HSE06+D3 predicts that AsClTe [P6$_3$mc, hexagonal] (+1.2% uniaxial deformation along [1$\bar{1}$00]) has a mean transverse strain of -0.265 %. HSE06 predicts that AgLaLi$_2$P$_2$ [P$\bar{3}$m1, trigonal] (-1.5% uniaxial deformation along [0001]) has a mean transverse strain of 0.313 %.